With r2SCAN+rVV10, we obtain for wz-Zn0.67Mg0.33O with Y and compensating vacancies on 8.33% and 4.17% of the cation lattice sites, respectively (stress-free, single Zn26Mg16Y4O48 special quasirandom structure, collective polarization reversal through the hexagonal-BN-like intermediate) (remark: includes an atom's hop to another site) a volume per cation site at the transition state of 23.13 Å^3, a transition-state c/a ratio of 1.310 and a calculated E_gap (at the transition state) of 2.0 eV.
Calculations on (Zn, Ti)-codoped w-AlN with Zn on 8.33% and Ti on 8.33% of cation sites (zero stress, single Al40Zn4Ti4N48 SQS, lowest-energy unconstrained switching path found, 48 f.u. reversed) with r2SCAN+rVV10 yield a volume per cation site at the transition state of 21.64 Å^3, a transition-state c/a ratio of 1.600 and a calculated E_gap (at the transition state) of 2.0 eV.
With r2SCAN+rVV10, we obtain for Sc-substituted polar orthorhombic Hf0.5Zr0.5O2 with Sc on 6.25% of cation sites and 1.56% of the O sites vacant to compensate it ((001) thin film under +1% biaxial strain, one quasirandom Hf15Zr15Sc2O63 supercell) an average volume per cation of 33.97 Å^3, a d_polar, anion average, referenced to fluorite sites of 0.264 Å and a σin-plane, mean (+ tensile, − compressive) of 4.4 GPa.
Calculations on antipolar orthorhombic (Pbca) ZrO2 with Ge on 6.25% of the cation sites (clamped to the polar phase's (001) plane at +2% biaxial strain, in its own lowest orientation, one quasi-random Zr30Ge2O64 cell) with r2SCAN+rVV10 yield an average volume per cation of 34.22 Å^3 and a σin-plane, mean (+ tensile, − compressive) of 8.7 GPa.
Calculations on polar orthorhombic (Pca21) HfO2 with Y on 12.5% of the cation sites and compensating vacancies on 3.12% of the O sites ((111) film at +2% biaxial strain, one quasi-random Hf28Y4O62 cell) with r2SCAN+rVV10 yield an average volume per cation of 34.50 Å^3, a d_polar, anion average, referenced to fluorite sites of 0.218 Å and a σin-plane, mean (+ tensile, − compressive) of 5.6 GPa.
Calculations on zinc blende AlN with Ca on 4.17% of the cation sites and V on 2.08% of the cation sites (stress-free, one quasi-random Al45Ca2VN48 cell) with r2SCAN+rVV10 yield an average volume per cation of 21.34 Å^3.
With r2SCAN+rVV10, we obtain for Sc-substituted polar orthorhombic ZrO2 with Sc on 6.25% of cation sites and 1.56% of the O sites vacant to compensate it ((111) film, equibiaxial strain +1%, one SQS realization (Zr30Sc2O63), lowest unconstrained path found for polarization switching in 32 f.u.) a volume per cation site at the transition state of 34.09 Å^3 and a calculated E_gap (at the transition state) of 4.3 eV.
Calculations on the antipolar Pbca phase of ZrO2 with Mg substituted on 3.12% of the cation sites and 1.56% of the O sites vacant for charge compensation (Zr31MgO63 SQS supercell, one configuration, matched to the polar phase's (111) plane at 0% biaxial strain, own lowest-energy orientation) with r2SCAN+rVV10 yield an average volume per cation of 33.80 Å^3 and a σin-plane, mean (+ tensile, − compressive) of 1.5 GPa.
With r2SCAN+rVV10, we obtain for polar orthorhombic (Pca21) HfO2 ((111) film at +2% biaxial strain) an average volume per cation of 33.88 Å^3, a d_polar, anion average, referenced to fluorite sites of 0.266 Å and a σin-plane, mean (+ tensile, − compressive) of 7.1 GPa.
Calculations on polar orthorhombic (Pca21) ZrO2 with Y on 6.25% of the cation sites, compensating vacancies on 1.56% of the O sites and uncompensated vacancies on 1.56% of the O sites (stress-free, one quasi-random Zr30Y2O62 cell, uniform polarization reversal with the polar and spacer layers swapping roles) with r2SCAN+rVV10 yield a volume per cation site at the transition state of 34.17 Å^3 and a calculated E_gap (at the transition state) of 1.3 eV.
With r2SCAN+rVV10, we obtain for Co-substituted polar orthorhombic ZrO2 with Co on 6.25% of cation sites and 3.12% of the O sites vacant to compensate it (zero stress, single Zr30Co2O62 SQS, lowest-energy unconstrained switching path found, 32 f.u. reversed) a volume per cation site at the transition state of 33.82 Å^3 and a calculated E_gap (at the transition state) of 2.2 eV.
Calculations on layered hexagonal (held flat) Al0.67Sc0.33N with B on 8.33% of the cation sites (stress-free, one quasi-random Al28Sc16B4N48 cell) with r2SCAN+rVV10 yield an average volume per cation of 21.60 Å^3 and an axial ratio c/a of 1.315.